DFT results

In$_{2}$Mg$_{5}$Pd (I4/mmm) was studied in hybrid DFT (HSE06) (remark: doubtful), where its DOS near E$_{F}$ (about ±0.2 eV) equals 0.358 states/eV per atom.